Relaxed structures from a DFT study of W on Ge's site at the 30° Shockley partial in Ge (Fd-3m)

They can include metastable forms and reference structures, such as a clean host or a free molecule. Learned potentials proposed many of the starting structures, and made any amorphous part.

The defect in the dipole's cell (Ge575W, charge -2, net moment 0.4 μB), relaxed in r2SCAN:
576
Lattice="21.4749 -19.7064 0.976 20.3655 19.7064 -0.8394 0 0 16.0607" pbc="T T T"
Ge 12.512 9.421 -0.34
Ge 28.78 10.243 -0.26
Ge 17.228 6.147 -0.157
Ge 26.511 6.953 -0.158
Ge 26.48 9.404 -0.183
Ge 14.852 10.236 -0.224
Ge 14.873 12.705 -0.219
Ge 17.286 3.688 -0.08
Ge 24.202 6.136 -0.116
Ge 19.55 6.962 -0.124
Ge 19.526 9.421 -0.149
Ge 21.847 10.237 -0.139
Ge 21.849 12.696 -0.119
Ge 17.21 13.525 -0.138
Ge 24.166 13.514 -0.141
Ge 17.263 15.99 -0.069
Ge 24.2 15.972 -0.08
Ge 21.962 2.862 -0.03
Ge 24.269 3.682 -0.046
Ge 19.606 16.813 -0.038
Ge 19.758 -0.412 0.102
Ge 15.199 0.406 0.087
Ge 22.06 0.407 0.09
Ge 29.224 0.433 0.104
Ge 17.591 -3.687 0.227
Ge 19.895 -2.866 0.202
Ge 12.934 -0.429 0.168
Ge 12.97 -2.899 0.296
Ge 26.916 -2.852 0.286
Ge 29.313 -6.971 0.424
Ge 10.747 -6.299 0.467
Ge 31.636 -6.125 0.522
Ge 10.739 -3.892 0.464
Ge 31.635 -3.652 0.457
Ge 8.413 -7.03 0.593
Ge 6.137 -2.896 0.703
Ge 34.009 -2.945 0.674
Ge 33.98 -0.503 0.895
Ge 6.193 -0.411 0.873
Ge 3.934 0.428 0.967
Ge 41.263 -0.42 1.104
Ge 38.975 0.429 1.143
Ge 4.228 2.885 1.189
Ge 6.597 3.684 1.271
Ge 6.646 6.151 1.364
Ge 34.572 3.81 1.505
Ge 34.607 6.235 1.541
Ge 8.995 6.936 1.579
Ge 11.342 10.267 1.639
Ge 29.983 6.984 1.705
Ge 29.954 9.429 1.712
Ge 9.594 -0.649 1.798
Ge 32.436 2.654 1.844
Ge 11.438 2.809 1.758
Ge 13.758 3.67 1.844
Ge 13.714 6.135 1.75
Ge 27.689 6.134 1.834
Ge 16.042 6.961 1.832
Ge 16.028 9.426 1.799
Ge 25.319 10.224 1.831
Ge 25.314 12.675 1.846
Ge 27.756 3.678 1.908
Ge 20.721 6.139 1.894
Ge 23.036 6.954 1.889
Ge 23.007 9.409 1.865
Ge 18.357 10.242 1.854
Ge 18.368 12.705 1.872
Ge 20.695 13.523 1.895
Ge 18.47 2.865 1.952
Ge 25.453 2.863 1.959
Ge 20.783 3.682 1.962
Ge 20.742 15.983 1.963
Ge 23.067 16.807 1.951
Ge 16.293 -0.417 2.146
Ge 23.278 -0.412 2.083
Ge 11.746 0.384 2.147
Ge 18.594 0.41 2.106
Ge 25.584 0.406 2.057
Ge 18.765 -16.799 2.176
Ge 21.087 -15.977 2.158
Ge 21.142 -13.515 2.243
Ge 21.08 -3.681 2.216
Ge 16.424 -2.872 2.233
Ge 23.394 -2.866 2.224
Ge 30.493 -0.225 2.211
Ge 16.542 -12.661 2.303
Ge 23.469 -12.7 2.258
Ge 16.538 -10.218 2.333
Ge 23.489 -10.235 2.293
Ge 18.847 -9.402 2.292
Ge 25.819 -9.419 2.342
Ge 18.822 -6.951 2.282
Ge 25.817 -6.949 2.326
Ge 21.135 -6.136 2.271
Ge 14.131 -3.709 2.3
Ge 28.139 -3.636 2.327
Ge 14.174 -6.162 2.353
Ge 28.149 -6.115 2.405
Ge 9.579 -3.006 2.437
Ge 30.469 -2.738 2.408
Ge 30.489 -10.285 2.508
Ge 11.898 -9.457 2.463
Ge 11.883 -7.019 2.486
Ge 32.825 -6.956 2.566
Ge 7.257 -6.221 2.617
Ge 35.166 -6.145 2.739
Ge 7.276 -3.781 2.655
Ge 35.183 -3.67 2.754
Ge 7.567 0.376 2.797
Ge 37.536 -2.861 2.892
W 32.889 0.394 2.864
Ge 2.818 -0.426 2.969
Ge 0.533 0.423 3.018
Ge 37.68 -0.377 3.073
Ge 35.446 0.665 3.077
Ge 7.799 2.825 3.26
Ge 35.755 3.066 3.493
Ge 10.176 6.077 3.623
Ge 33.425 7.019 3.565
Ge 10.171 3.581 3.692
Ge 31.168 3.79 3.681
Ge 31.114 6.217 3.709
Ge 12.511 6.938 3.729
Ge 12.513 9.423 3.675
Ge 28.797 10.229 3.745
Ge 26.521 6.96 3.842
Ge 26.486 9.411 3.826
Ge 14.846 10.255 3.787
Ge 14.856 12.733 3.79
Ge 14.957 2.855 3.896
Ge 28.912 2.863 3.924
Ge 17.28 3.68 3.937
Ge 17.223 6.14 3.858
Ge 24.212 6.136 3.894
Ge 19.546 6.958 3.89
Ge 19.527 9.419 3.863
Ge 21.848 10.236 3.873
Ge 21.858 12.696 3.89
Ge 17.195 13.545 3.868
Ge 24.178 13.513 3.869
Ge 17.229 16.015 3.927
Ge 24.221 15.973 3.927
Ge 28.958 0.389 4.045
Ge 21.967 2.863 3.979
Ge 24.273 3.68 3.957
Ge 19.575 16.822 3.972
Ge 19.805 -0.411 4.102
Ge 26.674 -0.406 4.119
Ge 15.078 0.403 4.133
Ge 22.105 0.408 4.085
Ge 22.216 -16.813 4.156
Ge 24.555 -15.986 4.182
Ge 17.69 -15.899 4.219
Ge 17.599 -3.69 4.24
Ge 19.903 -2.866 4.213
Ge 12.769 -0.456 4.244
Ge 17.701 -13.461 4.293
Ge 24.619 -13.525 4.269
Ge 20.009 -12.662 4.262
Ge 26.959 -12.715 4.337
Ge 20.01 -10.213 4.297
Ge 22.326 -9.408 4.299
Ge 15.348 -6.968 4.348
Ge 22.303 -6.954 4.288
Ge 17.653 -6.143 4.292
Ge 24.623 -6.145 4.317
Ge 24.576 -3.689 4.253
Ge 12.973 -2.902 4.318
Ge 26.888 -2.857 4.291
Ge 13.067 -10.259 4.438
Ge 26.987 -10.244 4.363
Ge 15.368 -9.417 4.353
Ge 29.334 -6.945 4.439
Ge 29.325 -9.429 4.487
Ge 10.7 -6.17 4.49
Ge 31.669 -6.087 4.542
Ge 10.684 -3.708 4.495
Ge 31.666 -3.593 4.462
Ge 8.41 -7.029 4.606
Ge 6.182 -2.928 4.707
Ge 34.046 -2.815 4.778
Ge 6.393 -0.461 4.819
Ge 4.09 0.408 4.928
Ge 34.369 -0.354 5.119
Ge 41.146 -0.407 5.115
Ge 38.834 0.447 5.147
Ge 32.063 0.634 5.232
Ge 4.252 2.877 5.191
Ge 6.612 3.678 5.266
Ge 6.657 6.149 5.368
Ge 34.564 3.834 5.512
Ge 34.569 6.257 5.567
Ge 9.003 6.94 5.588
Ge 32.273 3.018 5.707
Ge 29.971 6.997 5.746
Ge 29.95 9.437 5.747
Ge 11.346 10.272 5.655
Ge 11.409 2.792 5.788
Ge 13.705 6.123 5.769
Ge 16.036 6.956 5.844
Ge 16.026 9.424 5.805
Ge 25.32 10.22 5.844
Ge 13.742 3.652 5.864
Ge 27.724 3.698 5.902
Ge 20.725 6.138 5.904
Ge 27.674 6.152 5.852
Ge 23.039 6.953 5.897
Ge 23.008 9.407 5.876
Ge 18.356 10.244 5.86
Ge 18.369 12.71 5.87
Ge 25.31 12.67 5.865
Ge 20.699 13.524 5.9
Ge 23.074 16.81 5.949
Ge 18.476 2.863 5.962
Ge 25.429 2.867 5.981
Ge 20.787 3.681 5.973
Ge 20.745 15.986 5.958
Ge 16.33 -0.419 6.111
Ge 23.232 -0.414 6.131
Ge 30.106 -0.43 6.127
Ge 18.622 0.409 6.087
Ge 25.521 0.412 6.113
Ge 18.752 -16.797 6.203
Ge 21.08 -15.98 6.184
Ge 21.072 -3.685 6.235
Ge 16.429 -2.874 6.24
Ge 23.384 -2.869 6.241
Ge 21.133 -13.519 6.26
Ge 16.525 -12.669 6.318
Ge 23.459 -12.702 6.278
Ge 23.481 -10.241 6.31
Ge 18.839 -9.408 6.311
Ge 18.814 -6.955 6.304
Ge 25.8 -6.968 6.341
Ge 21.128 -6.141 6.291
Ge 14.137 -3.712 6.321
Ge 28.086 -3.683 6.338
Ge 11.582 0.359 6.271
Ge 16.527 -10.222 6.352
Ge 25.81 -9.431 6.36
Ge 11.886 -7.023 6.449
Ge 14.18 -6.164 6.362
Ge 28.128 -6.148 6.419
Ge 30.416 -2.852 6.425
Ge 30.494 -10.28 6.521
Ge 11.897 -9.459 6.451
Ge 32.832 -6.948 6.585
Ge 7.251 -6.228 6.637
Ge 9.549 -2.998 6.586
Ge 7.255 -3.791 6.702
Ge 35.169 -6.132 6.766
Ge 35.205 -3.649 6.828
Ge 37.564 -2.863 6.934
Ge 2.864 -0.42 6.905
Ge 7.391 0.412 6.917
Ge 0.568 0.424 6.959
Ge 37.679 -0.387 7.165
Ge 9.53 -0.646 7.259
Ge 35.371 0.513 7.275
Ge 7.765 2.846 7.292
Ge 35.649 2.964 7.482
Ge 10.168 6.083 7.641
Ge 33.42 7.041 7.606
Ge 10.153 3.589 7.713
Ge 31.125 6.197 7.746
Ge 12.508 6.938 7.744
Ge 12.516 9.421 7.688
Ge 31.147 3.748 7.766
Ge 26.478 9.409 7.846
Ge 14.852 10.245 7.797
Ge 28.78 10.244 7.762
Ge 14.874 12.72 7.799
Ge 14.974 2.854 7.907
Ge 28.868 2.901 7.925
Ge 17.29 3.684 7.948
Ge 17.233 6.142 7.866
Ge 24.199 6.139 7.913
Ge 19.554 6.961 7.902
Ge 26.507 6.96 7.864
Ge 19.529 9.421 7.873
Ge 21.85 10.235 7.886
Ge 21.852 12.695 7.902
Ge 17.215 13.529 7.88
Ge 24.169 13.512 7.884
Ge 17.271 15.992 7.944
Ge 24.2 15.97 7.942
Ge 21.955 2.863 8
Ge 24.259 3.685 7.979
Ge 19.612 16.814 7.985
Ge 19.754 -0.412 8.134
Ge 26.704 -0.412 8.13
Ge 15.205 0.406 8.118
Ge 22.053 0.407 8.12
Ge 28.981 0.449 8.093
Ge 22.233 -16.815 8.164
Ge 17.617 -15.967 8.237
Ge 24.571 -15.991 8.186
Ge 19.894 -2.867 8.232
Ge 12.938 -0.429 8.199
Ge 17.658 -13.509 8.31
Ge 24.626 -13.529 8.276
Ge 19.979 -12.697 8.278
Ge 26.966 -12.725 8.347
Ge 19.994 -10.238 8.312
Ge 22.314 -9.422 8.316
Ge 22.298 -6.964 8.304
Ge 17.642 -6.141 8.311
Ge 24.619 -6.15 8.333
Ge 17.59 -3.686 8.259
Ge 24.565 -3.69 8.27
Ge 12.972 -2.899 8.327
Ge 26.884 -2.867 8.313
Ge 26.987 -10.253 8.377
Ge 15.361 -9.418 8.374
Ge 15.336 -6.969 8.368
Ge 13.046 -10.225 8.465
Ge 29.324 -9.436 8.503
Ge 29.325 -6.953 8.457
Ge 10.748 -6.3 8.499
Ge 10.741 -3.894 8.496
Ge 31.658 -3.607 8.504
Ge 8.413 -7.03 8.62
Ge 31.661 -6.099 8.56
Ge 6.139 -2.901 8.728
Ge 34.029 -2.822 8.851
Ge 6.193 -0.414 8.89
Ge 3.935 0.427 8.977
Ge 41.269 -0.418 9.098
Ge 38.98 0.43 9.137
Ge 4.232 2.884 9.217
Ge 34.224 -0.366 9.306
Ge 6.6 3.684 9.3
Ge 6.649 6.151 9.393
Ge 34.556 3.783 9.549
Ge 34.579 6.221 9.583
Ge 8.998 6.937 9.609
Ge 11.348 10.264 9.669
Ge 9.592 -0.65 9.826
Ge 11.439 2.808 9.787
Ge 32.254 3.011 9.799
Ge 13.716 6.132 9.779
Ge 29.956 7.026 9.752
Ge 16.035 9.415 9.813
Ge 29.942 9.46 9.755
Ge 13.759 3.667 9.873
Ge 27.72 3.703 9.942
Ge 20.722 6.141 9.925
Ge 27.67 6.157 9.871
Ge 16.046 6.953 9.853
Ge 23.038 6.955 9.922
Ge 23.007 9.411 9.896
Ge 18.361 10.238 9.876
Ge 25.321 10.226 9.863
Ge 18.376 12.7 9.89
Ge 25.313 12.676 9.876
Ge 20.702 13.519 9.919
Ge 18.472 2.866 9.985
Ge 25.426 2.869 9.996
Ge 20.786 3.683 9.997
Ge 20.752 15.979 9.983
Ge 23.075 16.806 9.975
Ge 23.24 -0.415 10.133
Ge 30.075 -0.393 10.131
Ge 18.599 0.411 10.143
Ge 25.53 0.412 10.117
Ge 18.763 -16.809 10.209
Ge 21.086 -15.983 10.187
Ge 21.07 -3.688 10.25
Ge 16.296 -0.415 10.18
Ge 11.745 0.383 10.177
Ge 21.137 -13.523 10.271
Ge 16.523 -12.68 10.34
Ge 23.463 -12.708 10.288
Ge 23.481 -10.246 10.324
Ge 18.836 -9.415 10.324
Ge 18.813 -6.96 10.315
Ge 21.126 -6.144 10.304
Ge 14.132 -3.706 10.333
Ge 16.426 -2.871 10.266
Ge 23.381 -2.871 10.259
Ge 16.525 -10.231 10.368
Ge 25.81 -9.433 10.373
Ge 25.798 -6.969 10.356
Ge 14.174 -6.159 10.387
Ge 28.127 -6.147 10.438
Ge 28.083 -3.682 10.361
Ge 30.403 -2.825 10.444
Ge 32.232 0.644 10.403
Ge 30.494 -10.284 10.538
Ge 11.895 -9.45 10.507
Ge 11.882 -7.013 10.523
Ge 9.578 -3.006 10.467
Ge 32.842 -6.958 10.596
Ge 7.258 -6.226 10.65
Ge 7.274 -3.784 10.686
Ge 35.19 -6.164 10.776
Ge 35.238 -3.694 10.831
Ge 7.559 0.374 10.823
Ge 37.606 -2.892 10.94
Ge 2.831 -0.427 10.979
Ge 0.551 0.42 11.024
Ge 37.891 -0.431 11.143
Ge 35.638 0.412 11.214
Ge 7.798 2.822 11.289
Ge 35.704 2.89 11.485
Ge 33.436 7.009 11.622
Ge 10.17 3.578 11.721
Ge 10.175 6.073 11.652
Ge 12.516 9.413 11.704
Ge 31.118 3.876 11.792
Ge 31.101 6.284 11.762
Ge 12.511 6.931 11.758
Ge 14.859 10.218 11.807
Ge 28.796 10.229 11.8
Ge 14.884 12.68 11.806
Ge 14.957 2.856 11.927
Ge 28.885 2.888 11.948
Ge 17.223 6.142 11.887
Ge 24.211 6.139 11.934
Ge 19.546 6.96 11.921
Ge 26.519 6.965 11.891
Ge 19.526 9.421 11.893
Ge 26.483 9.417 11.866
Ge 21.848 10.237 11.904
Ge 21.857 12.697 11.921
Ge 17.215 13.511 11.9
Ge 24.177 13.514 11.901
Ge 21.969 2.866 12.02
Ge 17.28 3.681 11.968
Ge 24.276 3.683 12.008
Ge 17.275 15.972 11.968
Ge 24.22 15.974 11.959
Ge 19.61 16.808 12.005
Ge 19.804 -0.409 12.147
Ge 22.104 0.411 12.142
Ge 28.93 0.419 12.127
Ge 22.221 -16.816 12.183
Ge 17.638 -15.976 12.246
Ge 24.559 -15.989 12.209
Ge 19.902 -2.865 12.249
Ge 26.659 -0.411 12.162
Ge 15.076 0.404 12.165
Ge 17.672 -13.518 12.323
Ge 24.62 -13.527 12.297
Ge 19.986 -12.698 12.291
Ge 19.995 -10.239 12.326
Ge 22.314 -9.424 12.329
Ge 22.295 -6.965 12.319
Ge 24.616 -6.152 12.348
Ge 17.653 -6.144 12.325
Ge 17.599 -3.69 12.273
Ge 24.565 -3.693 12.287
Ge 12.971 -2.9 12.349
Ge 26.879 -2.864 12.333
Ge 12.767 -0.454 12.274
Ge 26.96 -12.717 12.366
Ge 26.987 -10.247 12.393
Ge 15.368 -9.417 12.387
Ge 15.347 -6.968 12.38
Ge 13.071 -10.264 12.478
Ge 29.326 -9.434 12.517
Ge 29.335 -6.951 12.469
Ge 10.697 -6.165 12.525
Ge 10.68 -3.703 12.527
Ge 31.689 -3.604 12.502
Ge 8.408 -7.027 12.648
Ge 31.674 -6.097 12.564
Ge 6.181 -2.929 12.738
Ge 34.089 -2.861 12.837
Ge 6.386 -0.461 12.85
Ge 4.081 0.406 12.96
Ge 32.343 0.62 12.975
Ge 34.502 -0.431 13.207
Ge 41.248 -0.426 13.153
Ge 38.977 0.42 13.2
Ge 4.25 2.875 13.222
Ge 6.611 3.675 13.296
Ge 6.655 6.145 13.398
Ge 34.604 3.752 13.539
Ge 34.602 6.197 13.598
Ge 9.001 6.934 13.618
Ge 32.311 2.964 13.696
Ge 11.344 10.263 13.681
Ge 11.406 2.791 13.819
Ge 13.703 6.122 13.801
Ge 29.989 6.975 13.834
Ge 16.028 9.417 13.841
Ge 29.958 9.424 13.801
Ge 13.74 3.652 13.895
Ge 20.722 6.141 13.938
Ge 27.684 6.147 13.896
Ge 16.036 6.951 13.877
Ge 23.036 6.955 13.935
Ge 23.004 9.41 13.911
Ge 18.357 10.237 13.898
Ge 25.316 10.223 13.882
Ge 18.374 12.7 13.915
Ge 25.307 12.672 13.9
Ge 20.702 13.519 13.937
Ge 18.474 2.867 13.996
Ge 25.453 2.864 14.026
Ge 20.786 3.684 14.01
Ge 27.752 3.695 13.97
Ge 20.754 15.979 14.001
Ge 23.08 16.809 13.987
Ge 16.326 -0.418 14.144
Ge 30.31 -0.357 14.052
Ge 18.616 0.413 14.125
Ge 18.763 -16.813 14.231
Ge 21.083 -15.981 14.208
Ge 23.267 -0.41 14.181
Ge 25.573 0.41 14.187
Ge 21.137 -13.521 14.289
Ge 16.534 -12.68 14.348
Ge 23.462 -12.701 14.306
Ge 23.484 -10.239 14.339
Ge 18.84 -9.413 14.341
Ge 18.817 -6.958 14.335
Ge 21.13 -6.14 14.323
Ge 21.077 -3.684 14.268
Ge 16.428 -2.873 14.271
Ge 23.39 -2.867 14.28
Ge 11.577 0.359 14.301
Ge 16.53 -10.23 14.382
Ge 25.813 -9.426 14.389
Ge 25.809 -6.959 14.369
Ge 14.178 -6.163 14.393
Ge 28.139 -6.135 14.446
Ge 14.136 -3.711 14.352
Ge 28.111 -3.662 14.368
Ge 30.443 -2.812 14.437
Ge 11.898 -9.457 14.485
Ge 11.885 -7.021 14.48
Ge 30.492 -10.288 14.552
Ge 32.833 -6.96 14.613
Ge 9.546 -2.995 14.619
Ge 7.247 -6.224 14.674
Ge 7.252 -3.787 14.737
Ge 35.197 -6.215 14.775
Ge 35.255 -3.77 14.811
Ge 37.597 -2.906 14.954
Ge 2.878 -0.422 14.957
Ge 0.588 0.418 15.022
Ge 7.383 0.412 14.952
Ge 37.823 -0.439 15.181
Ge 9.524 -0.643 15.292
Ge 35.545 0.388 15.302
Ge 7.761 2.845 15.323
Ge 35.676 2.878 15.534
Ge 33.443 7.021 15.623
Ge 10.151 3.588 15.744
Ge 10.166 6.081 15.672
Ge 31.188 6.082 15.794
Ge 12.505 6.937 15.776
Ge 14.971 2.855 15.938
Ge 31.28 3.589 15.883
Ge 28.947 2.869 15.967
Ge 22.231 -16.816 16.194
Ge 24.568 -15.993 16.216
Ge 26.872 -0.396 16.165
Ge 17.614 -15.981 16.259
Ge 17.668 -13.52 16.339
Ge 24.623 -13.531 16.306
Ge 19.984 -12.697 16.307
Ge 20 -10.237 16.342
Ge 22.32 -9.417 16.345
Ge 22.309 -6.957 16.334
Ge 17.643 -6.141 16.34
Ge 24.591 -3.677 16.301
Ge 26.962 -12.73 16.377
Ge 26.982 -10.26 16.407
Ge 15.365 -9.421 16.401
Ge 15.337 -6.971 16.396
Ge 24.633 -6.139 16.363
Ge 13.054 -10.24 16.483
Ge 29.314 -9.449 16.532
